According to r2SCAN, CdSn2Te2Se (C2) (on the lattice of PbSn2Te2Se) has a density of states within about 0.4 eV of the Fermi level of 0.096 states/eV per atom. At the HISS level, GeHf (Pnma, No. 62) shows a density of states within about 0.4 eV of the Fermi level of 0.188 states/eV per atom. According to HSE06, Au₂GaTa (Cmmm, No. 65) has a density of states within about 0.4 eV of the Fermi level of 0.362 states/eV per atom and a highest zone-centre vibration of the computed cell of 151.4 cm⁻¹. According to HSE06, FeRh2Pb (I4/mmm) has a density of states within about 0.4 eV of the Fermi level of 0.247 states/eV per atom, a spin polarisation near the Fermi level of -9.04 % and a largest spin moment on one atom of 3.619 μB. According to rVV10, ordered Hf₀.₅Zr₀.₅S₁.₂₅Te₀.₇₅ (Pm, No. 6) has a density of states within about 0.4 eV of the Fermi level of 0.192 states/eV per atom. At the PBEsol level, Y3SbAsSe (C2) shows a density of states within about 0.4 eV of the Fermi level of 0.299 states/eV per atom, a highest zone-centre vibration of the computed cell of 221.6 cm⁻¹ and an energy of mixing from Y3Sb2Se and Y3As2Se in the Immm structure of 15.62 meV/atom. At the HSE06 level, C₃HfMoTi (P3m1, No. 156) shows a density of states within about 0.4 eV of the Fermi level of 0.253 states/eV per atom. At the HSE06 level, K3RbF8 (Immm) (remark: doubtful: the average over energy may be far from the value at the Fermi level itself, and can even change the other way) shows a density of states within about 0.4 eV of the Fermi level of 0.823 states/eV per atom. According to SCAN, Al₆CoIr₂Ti₃ (Cmmm, No. 65) (external pressure of 15 GPa) has a density of states within about 0.4 eV of the Fermi level of 0.552 states/eV per atom. At the rVV10 level, ordered ZrS₀.₅Te₁.₂₅Se₀.₂₅ (P1, No. 1) (remark: doubtful: it relaxed to a cell whose proportions differ from the given one's by over 8%) shows a density of states within about 0.4 eV of the Fermi level of 0.243 states/eV per atom and an energy of mixing from Zr2SSe3 and Zr2STe3 in the Cm structure of 0.457 meV/atom. According to TM, In3SbS2 (Fmmm) has a density of states within about 0.4 eV of the Fermi level of 0.315 states/eV per atom. At the HSE06 level, Au₂EuP₂Sr (Imm2, No. 44) shows a density of states within about 0.4 eV of the Fermi level of 0.108 states/eV per atom, a spin polarisation near the Fermi level of 45.47 % and a largest spin moment on one atom of 6.957 μB. At the optB88-vdW level, Co₂ScTi (Cmmm, No. 65) shows a density of states within about 0.4 eV of the Fermi level of 0.800 states/eV per atom, a spin polarisation near the Fermi level of 10.47 % and a largest spin moment on one atom of 0.632 μB. At the vdW-DF-cx level, Pd₂PtZn (Pmmm, No. 47) (in the PtPd₂Al lattice) shows a density of states within about 0.4 eV of the Fermi level of 0.838 states/eV per atom. According to r2SCAN, LaHf2Cd3In6 (C2/m) has a density of states within about 0.4 eV of the Fermi level of 0.357 states/eV per atom. At the r2SCAN level, IrO₄V (Cmmm, No. 65) shows a density of states within about 0.4 eV of the Fermi level of 0.484 states/eV per atom, a spin polarisation near the Fermi level of 38.33 %, a highest zone-centre vibration of the computed cell of 713.1 cm⁻¹ and a largest spin moment on one atom of 0.862 μB. At the PBEsol level, Al₂IrTi₂ (P-1, No. 2) (remark: doubtful: it relaxed to a cell whose proportions differ from the given one's by over 8%) shows a density of states within about 0.4 eV of the Fermi level of 0.748 states/eV per atom and a highest zone-centre vibration of the computed cell of 377.6 cm⁻¹. At the r2SCAN+D3(BJ) level, TaPtS3Se (Pm) shows a density of states within about 0.4 eV of the Fermi level of 0.372 states/eV per atom and a highest zone-centre vibration of the computed cell of 406.9 cm⁻¹. According to r2SCAN, CuGaZr₄ (I422, No. 97) has a density of states within about 0.4 eV of the Fermi level of 0.989 states/eV per atom. According to optPBE-vdW, CuFePdPt (F222, No. 22) has a density of states within about 0.4 eV of the Fermi level of 0.611 states/eV per atom, a spin polarisation near the Fermi level of -47.41 % and a largest spin moment on one atom of 3.150 μB. According to PBEsol, ordered Ba₀.₂₅Sr₀.₂₅Ca₀.₅NiSi (I4mm, No. 107) has a density of states within about 0.4 eV of the Fermi level of 0.707 states/eV per atom, a highest zone-centre vibration of the computed cell of 353.2 cm⁻¹ and an energy of mixing from BaCaNi2Si2 and SrCaNi2Si2 in the P4mm structure of 2.136 meV/atom. At the r2SCAN level, InOSc₂Zr (P4/mmm, No. 123) shows a density of states within about 0.4 eV of the Fermi level of 0.707 states/eV per atom. According to rSCAN, AgGaY (P-6m2, No. 187) has a density of states within about 0.4 eV of the Fermi level of 0.442 states/eV per atom. According to MS-B86bl, O₈Ti₃W (Immm, No. 71) has a density of states within about 0.4 eV of the Fermi level of 0.400 states/eV per atom, a spin polarisation near the Fermi level of 49.05 % and a largest spin moment on one atom of 0.808 μB.